First-principles data

SrBi₃Fe₃TiO₁₂ in R3 by r2SCAN+U shifted to the HSE06 gap -> direct-transition absorption onset at α = 1 × 10⁴ cm⁻¹ 3.58 eV, calculated E_onset − Eg 0.08 eV, direct-transition absorption onset at α = 10 × 10⁴ cm⁻¹ 3.77 eV, direct absorption coefficient at 589 nm 0.00 per μm, ideal solar conversion efficiency of a 0.5 micron thick PV cell without phonon-assisted absorption 0.9 %
C7H12O6 in P21 by r2SCAN+rVV10 shifted to the HSE06 gap -> direct-transition absorption onset at α = 1 × 10⁴ cm⁻¹ 5.90 eV, calculated E_onset − Eg 0.12 eV, direct-transition absorption onset at α = 10 × 10⁴ cm⁻¹ 7.68 eV, direct absorption coefficient at 589 nm 0.00 per μm, ideal solar conversion efficiency of a 0.5 micron thick PV cell without phonon-assisted absorption 0.0 %
C₃₀H₂₈O₄S₄ in P-1 by r2SCAN+rVV10 shifted to the HSE06 gap -> direct-transition absorption onset at α = 1 × 10⁴ cm⁻¹ 3.94 eV, calculated E_onset − Eg 0.02 eV, direct-transition absorption onset at α = 10 × 10⁴ cm⁻¹ 4.04 eV, direct absorption coefficient at 589 nm 0.00 per μm, ideal solar conversion efficiency of a 0.5 micron thick PV cell without phonon-assisted absorption 0.1 %
KNaTeCl₆ in P312 by r2SCAN+rVV10 shifted to the HSE06 gap -> direct-transition absorption onset at α = 1 × 10⁴ cm⁻¹ 3.87 eV, calculated E_onset − Eg 0.05 eV, direct-transition absorption onset at α = 10 × 10⁴ cm⁻¹ 3.93 eV, direct absorption coefficient at 589 nm 0.00 per μm, ideal solar conversion efficiency of a 0.5 micron thick PV cell without phonon-assisted absorption 0.1 %
BaSr₂CoF₈ in P2/m by r2SCAN+U shifted to the HSE06 gap -> direct-transition absorption onset at α = 1 × 10⁴ cm⁻¹ 6.27 eV, calculated E_onset − Eg 0.73 eV, direct-transition absorption onset at α = 10 × 10⁴ cm⁻¹ 8.00 eV, direct absorption coefficient at 589 nm 0.00 per μm, ideal solar conversion efficiency of a 0.5 micron thick PV cell without phonon-assisted absorption 0.0 %
CuZnV2O7 in C2 by r2SCAN shifted to the HSE06 gap -> direct-transition absorption onset at α = 1 × 10⁴ cm⁻¹ 3.62 eV, calculated E_onset − Eg 0.29 eV, direct-transition absorption onset at α = 10 × 10⁴ cm⁻¹ 4.59 eV, direct absorption coefficient at 589 nm 0.00 per μm, ideal solar conversion efficiency of a 0.5 micron thick PV cell without phonon-assisted absorption 0.7 %
CsTl3Br4 in Cmmm by r2SCAN shifted to the HSE06 gap with spin–orbit coupling -> direct-transition absorption onset at α = 1 × 10⁴ cm⁻¹ 2.98 eV, calculated E_onset − Eg 0.06 eV, direct-transition absorption onset at α = 10 × 10⁴ cm⁻¹ 3.74 eV, direct absorption coefficient at 589 nm 0.00 per μm, ideal solar conversion efficiency of a 0.5 micron thick PV cell without phonon-assisted absorption 4.7 %
C₁₈H₁₄F₄N₂O₂ in P-1 by r2SCAN+rVV10 shifted to the HSE06 gap -> direct-transition absorption onset at α = 1 × 10⁴ cm⁻¹ 3.90 eV, calculated E_onset − Eg 0.06 eV, direct-transition absorption onset at α = 10 × 10⁴ cm⁻¹ 5.26 eV, direct absorption coefficient at 589 nm 0.00 per μm, ideal solar conversion efficiency of a 0.5 micron thick PV cell without phonon-assisted absorption 0.1 %
K₄Nb₂O₇ in C2/m by r2SCAN shifted to the HSE06 gap -> direct-transition absorption onset at α = 1 × 10⁴ cm⁻¹ 5.95 eV, calculated E_onset − Eg 0.43 eV, direct-transition absorption onset at α = 10 × 10⁴ cm⁻¹ 6.19 eV, direct absorption coefficient at 589 nm 0.00 per μm, ideal solar conversion efficiency of a 0.5 micron thick PV cell without phonon-assisted absorption 0.0 %
Bi₃B₅O₁₂ in Pnma by r2SCAN+rVV10 shifted to the HSE06 gap -> direct-transition absorption onset at α = 1 × 10⁴ cm⁻¹ 5.06 eV, calculated E_onset − Eg 0.37 eV, direct-transition absorption onset at α = 10 × 10⁴ cm⁻¹ 5.73 eV, direct absorption coefficient at 589 nm 0.00 per μm, ideal solar conversion efficiency of a 0.5 micron thick PV cell without phonon-assisted absorption 0.0 %
Gd₂(CN₂)₃ in R-3c by r2SCAN shifted to the HSE06 gap -> direct-transition absorption onset at α = 1 × 10⁴ cm⁻¹ 5.30 eV, calculated E_onset − Eg 0.06 eV, direct-transition absorption onset at α = 10 × 10⁴ cm⁻¹ 5.35 eV, direct absorption coefficient at 589 nm 0.00 per μm, ideal solar conversion efficiency of a 0.5 micron thick PV cell without phonon-assisted absorption 0.0 %
LiIO₂F₂ in Cmcm by r2SCAN shifted to the HSE06 gap -> direct-transition absorption onset at α = 1 × 10⁴ cm⁻¹ 6.12 eV, calculated E_onset − Eg 0.36 eV, direct-transition absorption onset at α = 10 × 10⁴ cm⁻¹ 6.18 eV, direct absorption coefficient at 589 nm 0.00 per μm, ideal solar conversion efficiency of a 0.5 micron thick PV cell without phonon-assisted absorption 0.0 %